Simulation summary

DFT-r2SCAN run on Cu5Si (Amm2) finished: reflectance (450 nm) = 62 %, reflectance (550 nm) = 69 %, reflectance (633 nm) = 71 %, reflectance (650 nm) = 72 %